According to PBE, tetragonal Cs2SnBr2I4 (I4/mmm) has a volume of 45.9 A^3/atom.
According to r²SCAN+D3(BJ), an atomically thin sheet of monoclinic BiSb3Se6 (Cm) (1 monolayer) has a VBM depth below vacuum of 5.69 eV.
At the PBE+D3(BJ) level, rhombohedral WSSe (R3m) shows a volume of 18.5 A^3/atom.
At the PBE0@PBE level, a (11-20)-oriented ferroelectric lithium tantalate surface (R3c) (slab thickness = 10.3 Å) shows a VBM depth below vacuum of 8.39 eV.
At the PET-OMAD-S (machine-learned potential) level, Te_Pt^{0} in trigonal PtSeTe (P3m1) (27-atom cell, chemical potentials of the pure elements) shows a defect formation energy of 1.43 eV.
According to HSE06, monoclinic In2Ga4PAs5 (Pm) has a calculated width of the largest electronic gap close to EF of 0.700 eV and a calculated ε(lowest unoccupied) − ε(highest occupied) of 0.700 eV.
According to MACE-MPA-0 (machine-learned potential), a neutral O vacancy (site 1 of 2) in MgZnO2 (Pmc21) (32-atom cell, from the pure elements) has a defect formation energy of 5.27 eV.
At the PBEsol level, a (111) film of Pt3Zn (about 9 Å thick, with Li for the outermost Zn) shows an average nearest-neighbor distance of 2.687 Å, a vertical height h between the lowest and highest atoms of 7.005 Å and a first-neighbor distance from a substitutional site to the film's host atoms of 2.745 Å.
At the rSCAN level, Zr2TaWC4 (P-1) shows a density of electronic states g(E) within roughly 0.4 eV on either side of the Fermi level of 0.300 states/eV per atom.
At the r²SCAN level, a (11-20)-oriented trigonal CSi3 surface (P3m1) (slab thickness = 6.8 Å) shows a work function Φ of 4.81 eV.
At the RPBE level, a (11-20)-oriented rhombohedral InGaPSb surface (R3m) (slab thickness = 8.4 Å) (remark: doubtful: it includes the strain energy of another functional's geometry) shows a surface energy per unit area of 0.12 J/m2.
At the PBE level, a (0 1 0)-oriented orthorhombic LISe surface (slab thickness = 4.3 Å) shows a surface energy per unit area of 0.31 J/m2.